r2SCAN+rVV10 run on Ag (111) on a rhombohedral perovskite-type LaAlO3 (11−20) substrate finished: separation between the metal and substrate slabs = 2.24 Å
r2SCAN+rVV10 run on Re (0001) on a TiO2 (110) (rutile type) substrate finished: separation between the metal and substrate slabs = 1.51 Å
r2SCAN+rVV10 run on CuPd (110) on a Hf-ended orthorhombic perovskite-type SrHfO3 (010) substrate finished: separation between the metal and substrate slabs = 2.09 Å
r2SCAN+rVV10 run on Fe (110) on a fluorite-type CaF2 (111) substrate finished: separation between the metal and substrate slabs = 2.34 Å
r2SCAN+rVV10 run on Cu (111) on a Si-ended X1 oxyorthosilicate-type La2SiO5 (010) substrate finished: separation between the metal and substrate slabs = 1.73 Å
r2SCAN+rVV10 run on Al (001) on a MnP-type PtSi (210) substrate finished: separation between the metal and substrate slabs = 1.18 Å
r2SCAN+rVV10 run on Ag(001) on Si-ended La2SiO5(010) (X1 oxyorthosilicate structure) finished: separation between the metal and substrate slabs = 2.12 Å
r2SCAN+rVV10 run on Sn(100) on Sc2Si2O7(111) (thortveitite structure) finished: separation between the metal and substrate slabs = 2.56 Å
r2SCAN+rVV10 run on Pd (111) on an Al-ended 211 MAX-type Ti2AlN (0001) substrate finished: separation between the metal and substrate slabs = 2.06 Å
r2SCAN+rVV10 run on W(110) on ReB2(10−10) (rhenium diboride structure) finished: separation between the metal and substrate slabs = 1.90 Å
r2SCAN+rVV10 run on Ni (111) on a rhombohedral perovskite-type LaAlO3 (11−20) substrate finished: separation between the metal and substrate slabs = 1.56 Å
r2SCAN+rVV10 run on Cr(110) on LiCl(001) (rock salt structure) finished: separation between the metal and substrate slabs = 2.40 Å
r2SCAN+rVV10 run on Mo (110) on a TiO2-ended cubic perovskite-type BaTiO3 (001) substrate finished: separation between the metal and substrate slabs = 1.84 Å
r2SCAN+rVV10 run on Sn (100) on a scheelite-type HfGeO4 (112) substrate finished: separation between the metal and substrate slabs = 2.09 Å
r2SCAN+rVV10 run on CuPd(110) on Ti-ended Ti2AlC(0001) (211 MAX structure) finished: separation between the metal and substrate slabs = 2.17 Å
r2SCAN+rVV10 run on In (101) on a zircon-type YVO4 (100) substrate finished: separation between the metal and substrate slabs = 2.40 Å
r2SCAN+rVV10 run on Al (111) on a CrB-type NbB (010) substrate finished: separation between the metal and substrate slabs = 2.03 Å
r2SCAN+rVV10 run on Ni (001) on a BN (110) (zinc blende type) substrate finished: separation between the metal and substrate slabs = 1.73 Å
r2SCAN+rVV10 run on RuAl (110) on a tugarinovite-type MoO2 (010) substrate finished: separation between the metal and substrate slabs = 1.39 Å
r2SCAN+rVV10 run on CuZn (110) on a berlinite-type AlPO4 (10−12) substrate finished: separation between the metal and substrate slabs = 2.20 Å
r2SCAN+rVV10 run on Pd (001) on a Ga2O3 (0001) (corundum type) substrate finished: separation between the metal and substrate slabs = 1.96 Å
r2SCAN+rVV10 run on Cu (111) on a monoclinic tungsten trioxide-type WO3 (−101) substrate finished: separation between the metal and substrate slabs = 1.44 Å
r2SCAN+rVV10 run on Pb (111) on a zircon-type YPO4 (100) substrate finished: separation between the metal and substrate slabs = 2.50 Å
r2SCAN+rVV10 run on La (111) on a fluorite-type CaF2 (110) substrate finished: separation between the metal and substrate slabs = 2.68 Å